formula, symmetry, case, method, remark, lowest plasmon energy for the most conductive or the average polarisation [eV]
Hf3AlC2 MAX phase, "P6_3/mmc, hexagonal", -, "r²SCAN, for the best-conducting or the mean polarisation", above a zero of ε1 at 1.66 eV that is too damped to count, 17.93
ThGeS, "I4/mmm, tetragonal", -, "r²SCAN+rVV10, for the best-conducting or the mean polarisation", above a zero of ε1 at 1.74 eV that is too damped to count, 17.55
Sc4SbS2, "Cmcm, orthorhombic", -, "r²SCAN, for the best-conducting or the mean polarisation", above a zero of ε1 at 0.32 eV that is too damped to count, 17.24
Sc3S4, "C2/m, monoclinic", -, "r²SCAN+rVV10, for the best-conducting or the mean polarisation", -, 1.33
Ti2VMo2, I4/mmm, -, "r²SCAN+rVV10, for the best-conducting or the mean polarisation", above a zero of ε1 at 2.95 eV that is too damped to count, 10.97
LaCuSi, "P6_3/mmc, hexagonal", "wavelength: 633, thickness: 10", "PBEsol, for the best-conducting or the mean polarisation", above a zero of ε1 at 0.65 eV that is too damped to count, 13.06
Zr4TaC4, "I4/m, tetragonal", "wavelength: 633, thickness: 10", "PBEsol, for the best-conducting or the mean polarisation", above a zero of ε1 at 1.11 eV that is too damped to count, 19.61
Y2Cu2In, "P4/mbm, tetragonal", -, "r²SCAN, for the best-conducting or the mean polarisation", above a zero of ε1 at 2.13 eV that is too damped to count, 13.09